At the PBEsol level, a Fe-on-Ti substitution (site 1 of 2) in tetragonal BaSrTi2O6 (P4mm, tetragonal) (1-in-8 replacement) (remark: doubtful) shows a total spin moment ms of the cell of 2 μB.